First-principles data

According to DD-RSH-CAM, Re on Al's site in zinc-blende AlAs (F-43m) has a nearest-neighbour Re–As distance, charge state +2 of 2.41 Å, a magnitude of the Re displacement from its lattice site for defect charge +2 of 0.07 Å, a nearest-neighbour Re–As distance, charge state +1 of 2.41 Å, a magnitude of the Re displacement from its lattice site for defect charge +1 of 0.05 Å, a nearest-neighbour Re–As distance, charge state 0 of 2.40 Å and a magnitude of the Re displacement from its lattice site for defect charge 0 of 0.02 Å.